First-principles data

Within LAK on r²SCAN geometries, BAs (space group F-43m) doped with 5.7×10²⁰ cm⁻³ Be occupying 1.56% of the B sublattice (neutral dopants in a periodic supercell, undoped r2SCAN lattice parameters, without SOC) (remark: not checked against measurements) is found to have a host-core-aligned shift of the valence band maximum (VBM) with doping of 0.090 eV, an unfolded weight at the valence band edge Ev of 96 %, a proportion of the VBM wavefunction residing on Be of 1.8 %, a host-core-aligned shift of the conduction band minimum (CBM) with doping of 0.040 eV, a CBM spectral weight of 99 % and a fraction of the conduction band edge state on beryllium of 0.4 %.

ZnSe (F-43m) with As on 3.12% of the Se sites (6.9×10²⁰ cm⁻³) (periodic array of neutral dopants, at the undoped r2SCAN lattice, no spin-orbit coupling) was studied in r2SCAN (remark: not checked against measurements), where its host-core-aligned shift of the valence band maximum (VBM) with doping equals 0.188 eV, its unfolded weight at the valence band edge Ev equals 80 %, its proportion of the VBM wavefunction residing on As equals 13 %, its host-core-aligned shift of the conduction band minimum (CBM) with doping equals 0.074 eV, its CBM spectral weight equals 99 % and its fraction of the conduction band edge state on arsenic equals 1.3 %.

cubic SrTiO3 (Pm-3m) with Ce on 3.7% of the Ti sites (6.2×10²⁰ cm⁻³) (periodic array of neutral dopants, at the undoped r2SCAN lattice, no spin-orbit coupling) was studied in TASK on r²SCAN geometries (remark: not checked against measurements; forms that distort the whole host were lower), where its host-core-aligned shift of the valence band maximum (VBM) with doping equals -0.021 eV, its unfolded weight at the valence band edge Ev equals 99 %, its proportion of the VBM wavefunction residing on Ce equals 0.0 %, its host-core-aligned shift of the conduction band minimum (CBM) with doping equals 0.033 eV, its CBM spectral weight equals 81 % and its fraction of the conduction band edge state on cerium equals 0.1 %.

ZnSe (space group F-43m) doped with 6.9×10²⁰ cm⁻³ Li occupying 3.12% of the Zn sublattice (neutral dopants in a periodic supercell, undoped r2SCAN lattice parameters, without SOC) was studied in TASK on r²SCAN geometries (remark: not checked against measurements), where its host-core-aligned shift of the valence band maximum (VBM) with doping equals 0.043 eV, its unfolded weight at the valence band edge Ev equals 98 %, its proportion of the VBM wavefunction residing on Li equals 0.3 %, its host-core-aligned shift of the conduction band minimum (CBM) with doping equals 0.099 eV, its CBM spectral weight equals 97 % and its fraction of the conduction band edge state on lithium equals 0.2 %.

GaAlAs2 (space group P-4m2) with 12.5% of the Al atoms replaced by Si (1.4×10²¹ cm⁻³) (ordered alloy phase, periodic dopants in the neutral charge state, undoped r2SCAN lattice vectors, spin-orbit effects omitted) was studied in r2SCAN (remark: not checked against measurements), where its host-core-aligned shift of the valence band maximum (VBM) with doping equals -0.073 eV, its unfolded weight at the valence band edge Ev equals 99 %, its proportion of the VBM wavefunction residing on Si equals 0.8 %, its host-core-aligned shift of the conduction band minimum (CBM) with doping equals -0.088 eV, its CBM spectral weight equals 98 % and its fraction of the conduction band edge state on silicon equals 1.9 %.

InAlP2 (space group P-4m2) in which Mg replaces 3.12% of the Al atoms (3.4×10²⁰ cm⁻³) (ordered alloy phase, periodic dopants in the neutral charge state, undoped r2SCAN lattice vectors, spin-orbit effects omitted) was studied in TASK on r²SCAN geometries (remark: not checked against measurements), where its host-core-aligned shift of the valence band maximum (VBM) with doping equals 0.037 eV, its unfolded weight at the valence band edge Ev equals 96 %, its proportion of the VBM wavefunction residing on Mg equals 0.2 %, its host-core-aligned shift of the conduction band minimum (CBM) with doping equals 0.023 eV, its CBM spectral weight equals 99 % and its fraction of the conduction band edge state on magnesium equals 0.1 %.

Ta-doped 2H-MoS2 (P63/mmc) with 3.12% of Mo sites substituted (5.8×10²⁰ cm⁻³) (ordered uncharged dopants in a bulk layered crystal, r2SCAN+rVV10-optimized lattice of the undoped material, spin-orbit effects ignored) was studied in LAK on r²SCAN+rVV10 geometries (remark: not checked against measurements), where its host-core-aligned shift of the valence band maximum (VBM) with doping equals 0.064 eV, its unfolded weight at the valence band edge Ev equals 96 %, its proportion of the VBM wavefunction residing on Ta equals 2.1 %, its host-core-aligned shift of the conduction band minimum (CBM) with doping equals 0.027 eV, its CBM spectral weight equals 97 % and its fraction of the conduction band edge state on tantalum equals 0.3 %.

GaAlAs2 (space group P-4m2) with 12.5% of the Ga atoms replaced by C (1.4×10²¹ cm⁻³) (ordered alloy phase, periodic dopants in the neutral charge state, undoped r2SCAN lattice vectors, spin-orbit effects omitted) was studied in TASK on r²SCAN geometries (remark: not checked against measurements; its carriers are neither clearly free nor bound), where its host-core-aligned shift of the valence band maximum (VBM) with doping equals 0.000 eV, its unfolded weight at the valence band edge Ev equals 94 %, its proportion of the VBM wavefunction residing on C equals 1.0 % and its exchange splitting of the valence band maximum (minority minus majority spin) equals 0.026 eV.

the 3C polytype of SiC (F-43m) in which vanadium substitutes for 1.56% of the silicon atoms (7.6×10²⁰ dopants per cm³) (periodic impurity array (q = 0), undoped r2SCAN latt. params., site sym. -42m, w/o SOC) was studied in r2SCAN (remark: not checked against measurements; another form is close in energy, and other methods may prefer it), where its host-core-aligned shift of the valence band maximum (VBM) with doping equals -0.049 eV, its unfolded weight at the valence band edge Ev equals 96 %, its proportion of the VBM wavefunction residing on V equals 1.0 %, its exchange splitting of the valence band maximum (minority minus majority spin) equals 0.003 eV, its host-core-aligned shift of the conduction band minimum (CBM) with doping equals -0.001 eV and its CBM spectral weight equals 94 %.

Within LAK on r²SCAN geometries, InAs (space group F-43m) doped with 5.6×10²⁰ cm⁻³ Sc occupying 3.12% of the In sublattice (periodically arranged neutral impurities, cell dimensions from r2SCAN+rVV10 for the undoped crystal, no spin-orbit interaction) (remark: not checked against measurements) is found to have a host-core-aligned shift of the valence band maximum (VBM) with doping of -0.070 eV, an unfolded weight at the valence band edge Ev of 95 %, a proportion of the VBM wavefunction residing on Sc of 2.9 %, a host-core-aligned shift of the conduction band minimum (CBM) with doping of 0.086 eV, a CBM spectral weight of 96 % and a fraction of the conduction band edge state on scandium of 0.4 %.

P63mc 4H-SiC with 6.25% Pb occupancy of the C sublattice (3.0×10²¹ cm⁻³) (neutral dopant in a periodic supercell, hexagonal site with 4 Si neighbors, undoped r2SCAN lattice parameters, 3m site symmetry, without SOC) was studied in r2SCAN (remark: not checked against measurements; the structure may be peculiar to so small a cell; another form is close in energy, and other methods may prefer it; the doped cell is a semimetal), where its host-core-aligned shift of the valence band maximum (VBM) with doping equals -0.346 eV, its unfolded weight at the valence band edge Ev equals 70 % and its proportion of the VBM wavefunction residing on Pb equals 0.4 %.

Within HSE06 on r²SCAN geometries, SiGe (F-43m) with S on 1.56% of the Si sites (3.7×10²⁰ cm⁻³) (ordered alloy, periodic array of neutral dopants, at the undoped r2SCAN lattice, site symmetry -43m, no spin-orbit coupling) (remark: not checked against measurements; another form is close in energy, and other methods may prefer it; its carriers are neither clearly free nor bound) is found to have a host-core-aligned shift of the valence band maximum (VBM) with doping of -0.046 eV, an unfolded weight at the valence band edge Ev of 97 % and a proportion of the VBM wavefunction residing on S of 0.7 %.

GaAs:Tl (F-43m, [Tl] = 1.4×10²¹ cm⁻³, 6.25% of the Ga sublattice) (neutral dopants in a periodic supercell, undoped r2SCAN lattice parameters, without SOC) was studied in HSE06 on r²SCAN geometries (remark: not checked against measurements), where its host-core-aligned shift of the valence band maximum (VBM) with doping equals 0.059 eV, its unfolded weight at the valence band edge Ev equals 96 %, its proportion of the VBM wavefunction residing on Tl equals 2.9 %, its host-core-aligned shift of the conduction band minimum (CBM) with doping equals -0.018 eV, its CBM spectral weight equals 100 % and its fraction of the conduction band edge state on thallium equals 4.0 %.

Within LAK on r²SCAN geometries, In2O3 (Ia-3) with Mn on 3.12% of the In sites (9.5×10²⁰ cm⁻³) (periodic array of neutral dopants, site beside 6 O, at the undoped r2SCAN lattice, site symmetry 2, no spin-orbit coupling) (remark: not checked against measurements; another form is close in energy, and other methods may prefer it) is found to have a host-core-aligned shift of the valence band maximum (VBM) with doping of 0.013 eV, an unfolded weight at the valence band edge Ev of 81 %, a proportion of the VBM wavefunction residing on Mn of 1.9 %, an exchange splitting of the valence band maximum (minority minus majority spin) of 0.032 eV, a host-core-aligned shift of the conduction band minimum (CBM) with doping of 0.072 eV and a CBM spectral weight of 98 %.

Within r2SCAN, CdTe (F-43m) with N on 3.12% of the Te sites (4.5×10²⁰ cm⁻³) (periodic array of neutral dopants, at the undoped r2SCAN+rVV10 lattice, no spin-orbit coupling) (remark: not checked against measurements) is found to have a host-core-aligned shift of the valence band maximum (VBM) with doping of 0.002 eV, an unfolded weight at the valence band edge Ev of 95 %, a proportion of the VBM wavefunction residing on N of 2.1 %, a host-core-aligned shift of the conduction band minimum (CBM) with doping of -0.217 eV, a CBM spectral weight of 86 % and a fraction of the conduction band edge state on nitrogen of 2.9 %.

Within LAK on r²SCAN+rVV10 geometries, Fe-doped 2H-MoSe2 (P63/mmc) with 4.17% of Mo sites substituted (6.7×10²⁰ cm⁻³) (bulk, supercell with neutral dopants, fixed undoped r2SCAN+rVV10 lattice, Wyckoff site symmetry mm2, spin-orbit coupling omitted) (remark: not checked against measurements; another form is close in energy, and other methods may prefer it) is found to have a host-core-aligned shift of the valence band maximum (VBM) with doping of 0.024 eV, an unfolded weight at the valence band edge Ev of 67 %, a proportion of the VBM wavefunction residing on Fe of 6.1 %, an exchange splitting of the valence band maximum (minority minus majority spin) of -0.040 eV, a host-core-aligned shift of the conduction band minimum (CBM) with doping of 0.007 eV and a CBM spectral weight of 82 %.

BAs (F-43m) with Ge on 1.56% of the As sites (5.7×10²⁰ cm⁻³) (periodic array of neutral dopants, at the undoped r2SCAN lattice, no spin-orbit coupling) was studied in LAK on r²SCAN geometries (remark: not checked against measurements), where its host-core-aligned shift of the valence band maximum (VBM) with doping equals 0.095 eV, its unfolded weight at the valence band edge Ev equals 96 %, its proportion of the VBM wavefunction residing on Ge equals 3.0 %, its host-core-aligned shift of the conduction band minimum (CBM) with doping equals 0.039 eV, its CBM spectral weight equals 99 % and its fraction of the conduction band edge state on germanium equals 0.4 %.

cubic SrTiO3 (Pm-3m) with Zr on 6.25% of the Ti sites (1.0×10²¹ cm⁻³) (periodic array of neutral dopants, at the undoped r2SCAN lattice, no spin-orbit coupling) was studied in LAK on r²SCAN geometries (remark: not checked against measurements; forms that distort the whole host were lower), where its host-core-aligned shift of the valence band maximum (VBM) with doping equals -0.027 eV, its unfolded weight at the valence band edge Ev equals 100 %, its proportion of the VBM wavefunction residing on Zr equals 0.0 %, its host-core-aligned shift of the conduction band minimum (CBM) with doping equals 0.040 eV, its CBM spectral weight equals 87 % and its fraction of the conduction band edge state on zirconium equals 0.8 %.

HfS2 (P-3m1) with P on 1.04% of the S sites (3.1×10²⁰ cm⁻³) (bulk layered crystal, periodic array of neutral dopants, at the undoped r2SCAN+rVV10 lattice, no spin-orbit coupling) was studied in LAK on r²SCAN+rVV10 geometries (remark: not checked against measurements), where its host-core-aligned shift of the valence band maximum (VBM) with doping equals 0.008 eV, its unfolded weight at the valence band edge Ev equals 72 %, its proportion of the VBM wavefunction residing on P equals 3.9 %, its exchange splitting of the valence band maximum (minority minus majority spin) equals -0.047 eV, its host-core-aligned shift of the conduction band minimum (CBM) with doping equals 0.009 eV and its CBM spectral weight equals 99 %.

Within r2SCAN, InAs (F-43m) with Ti on 3.12% of the In sites (5.6×10²⁰ cm⁻³) (periodic array of neutral dopants, at the undoped r2SCAN+rVV10 lattice, site symmetry -42m, no spin-orbit coupling) (remark: not checked against measurements; another form is close in energy, and other methods may prefer it) is found to have a host-core-aligned shift of the valence band maximum (VBM) with doping of -0.099 eV, an unfolded weight at the valence band edge Ev of 89 %, a proportion of the VBM wavefunction residing on Ti of 4.0 %, an exchange splitting of the valence band maximum (minority minus majority spin) of 0.014 eV, a host-core-aligned shift of the conduction band minimum (CBM) with doping of 0.097 eV and a CBM spectral weight of 96 %.

Within r2SCAN, cubic SrTiO3 (Pm-3m) with a 3.7% Ge fraction on the Ti sublattice (6.2×10²⁰ cm⁻³) (neutral dopants in a periodic supercell, undoped r2SCAN lattice parameters, without SOC) (remark: not checked against measurements) is found to have a host-core-aligned shift of the valence band maximum (VBM) with doping of 0.008 eV, an unfolded weight at the valence band edge Ev of 100 %, a proportion of the VBM wavefunction residing on Ge of 0.0 %, a host-core-aligned shift of the conduction band minimum (CBM) with doping of 0.023 eV, a CBM spectral weight of 88 % and a fraction of the conduction band edge state on germanium of 0.0 %.

Within r2SCAN, GaSb (space group F-43m) doped with 2.7×10²⁰ cm⁻³ C occupying 1.56% of the Sb sublattice (periodically arranged neutral impurities, cell dimensions from r2SCAN+rVV10 for the undoped crystal, no spin-orbit interaction) (remark: not checked against measurements) is found to have a host-core-aligned shift of the valence band maximum (VBM) with doping of 0.003 eV, an unfolded weight at the valence band edge Ev of 98 %, a proportion of the VBM wavefunction residing on C of 0.6 %, a host-core-aligned shift of the conduction band minimum (CBM) with doping of -0.101 eV, a CBM spectral weight of 92 % and a fraction of the conduction band edge state on carbon of 2.4 %.

zinc-doped 3C-SiC (F-43m) with [Zn_C] = 7.6×10²⁰ cm⁻³ (1.56% of that sublattice) (neutral dopants in a periodic supercell, undoped r2SCAN lattice parameters, without SOC) was studied in r2SCAN (remark: not checked against measurements), where its host-core-aligned shift of the valence band maximum (VBM) with doping equals -0.099 eV, its unfolded weight at the valence band edge Ev equals 86 %, its proportion of the VBM wavefunction residing on Zn equals 0.5 %, its exchange splitting of the valence band maximum (minority minus majority spin) equals 0.017 eV, its host-core-aligned shift of the conduction band minimum (CBM) with doping equals 0.042 eV and its CBM spectral weight equals 97 %.

Within TASK on r²SCAN+rVV10 geometries, Br-doped 2H-WSe2 (P63/mmc) with 1.56% of Se sites substituted (5.0×10²⁰ cm⁻³) (ordered uncharged dopants in a bulk layered crystal, r2SCAN+rVV10-optimized lattice of the undoped material, spin-orbit effects ignored) (remark: not checked against measurements; its carriers are neither clearly free nor bound) is found to have a host-core-aligned shift of the valence band maximum (VBM) with doping of -0.022 eV, an unfolded weight at the valence band edge Ev of 99 %, a proportion of the VBM wavefunction residing on Br of 0.1 % and an exchange splitting of the valence band maximum (minority minus majority spin) of 0.021 eV.

Within TASK on r²SCAN geometries, BAs:Ge (F-43m, [Ge] = 1.1×10²¹ cm⁻³, 3.12% of the As sublattice) (neutral dopants in a periodic supercell, undoped r2SCAN lattice parameters, without SOC) (remark: not checked against measurements) is found to have a host-core-aligned shift of the valence band maximum (VBM) with doping of 0.151 eV, an unfolded weight at the valence band edge Ev of 97 %, a proportion of the VBM wavefunction residing on Ge of 4.1 %, a host-core-aligned shift of the conduction band minimum (CBM) with doping of 0.078 eV, a CBM spectral weight of 99 % and a fraction of the conduction band edge state on germanium of 1.0 %.

Ru-doped 2H-WSe2 (P63/mmc) with 4.17% of W sites substituted (6.7×10²⁰ cm⁻³) (bulk, supercell with neutral dopants, fixed undoped r2SCAN+rVV10 lattice, Wyckoff site symmetry mm2, spin-orbit coupling omitted) was studied in LAK on r²SCAN+rVV10 geometries (remark: not checked against measurements; another form is close in energy, and other methods may prefer it), where its host-core-aligned shift of the valence band maximum (VBM) with doping equals -0.112 eV, its unfolded weight at the valence band edge Ev equals 81 %, its proportion of the VBM wavefunction residing on Ru equals 4.7 %, its host-core-aligned shift of the conduction band minimum (CBM) with doping equals -0.066 eV, its CBM spectral weight equals 81 % and its fraction of the conduction band edge state on ruthenium equals 6.7 %.

Within HSE06 on r²SCAN geometries, InGaZnO4 (R3m) with Mn on 11.1% of the Ga sites (1.4×10²¹ cm⁻³) (crystal with Ga and Zn in separate layers, periodic array of neutral dopants, at the undoped r2SCAN lattice, no spin-orbit coupling) (remark: not checked against measurements) is found to have a host-core-aligned shift of the valence band maximum (VBM) with doping of 0.019 eV, an unfolded weight at the valence band edge Ev of 84 %, a proportion of the VBM wavefunction residing on Mn of 4.0 %, an exchange splitting of the valence band maximum (minority minus majority spin) of -0.088 eV, a host-core-aligned shift of the conduction band minimum (CBM) with doping of 0.098 eV and a CBM spectral weight of 98 %.

Zn2SnO4 (P4122) with Ge on 12.5% of the Sn sites (1.5×10²¹ cm⁻³) (periodic array of neutral dopants, at the undoped r2SCAN lattice, no spin-orbit coupling) was studied in r2SCAN (remark: not checked against measurements), where its host-core-aligned shift of the valence band maximum (VBM) with doping equals 0.008 eV, its unfolded weight at the valence band edge Ev equals 98 %, its proportion of the VBM wavefunction residing on Ge equals 0.1 %, its host-core-aligned shift of the conduction band minimum (CBM) with doping equals -0.018 eV, its CBM spectral weight equals 100 % and its fraction of the conduction band edge state on germanium equals 3.0 %.

Within LAK on r²SCAN geometries, ZnTe (space group F-43m) doped with 2.8×10²⁰ cm⁻³ N occupying 1.56% of the Te sublattice (periodically arranged neutral impurities, cell dimensions from r2SCAN+rVV10 for the undoped crystal, no spin-orbit interaction) (remark: not checked against measurements) is found to have a host-core-aligned shift of the valence band maximum (VBM) with doping of -0.002 eV, an unfolded weight at the valence band edge Ev of 97 % and a proportion of the VBM wavefunction residing on N of 0.8 %.

Within TASK on r²SCAN geometries, AlP (F-43m) with O on 3.12% of the P sites (7.6×10²⁰ cm⁻³) (periodic array of neutral dopants, at the undoped r2SCAN lattice, site symmetry 3m, no spin-orbit coupling) (remark: not checked against measurements) is found to have a host-core-aligned shift of the valence band maximum (VBM) with doping of -0.024 eV, an unfolded weight at the valence band edge Ev of 91 %, a proportion of the VBM wavefunction residing on O of 0.5 %, an exchange splitting of the valence band maximum (minority minus majority spin) of 0.011 eV, a host-core-aligned shift of the conduction band minimum (CBM) with doping of 0.038 eV and a CBM spectral weight of 91 %.

Within r2SCAN, InGaZnO4 (R3m) with As on 11.1% of the In sites (1.4×10²¹ cm⁻³) (crystal with Ga and Zn in separate layers, periodic array of neutral dopants, at the undoped r2SCAN lattice, site symmetry m, no spin-orbit coupling) (remark: not checked against measurements; another form is close in energy, and other methods may prefer it) is found to have a host-core-aligned shift of the valence band maximum (VBM) with doping of 0.009 eV, an unfolded weight at the valence band edge Ev of 98 % and a proportion of the VBM wavefunction residing on As of 0.0 %.

Within LAK on r²SCAN geometries, cubic ZnS (F-43m) with a 3.12% Ga fraction on the Zn sublattice (8.0×10²⁰ cm⁻³) (neutral dopants in a periodic supercell, undoped r2SCAN lattice parameters, without SOC) (remark: not checked against measurements) is found to have a host-core-aligned shift of the valence band maximum (VBM) with doping of -0.013 eV, an unfolded weight at the valence band edge Ev of 99 %, a proportion of the VBM wavefunction residing on Ga of 0.2 % and an exchange splitting of the valence band maximum (minority minus majority spin) of 0.014 eV.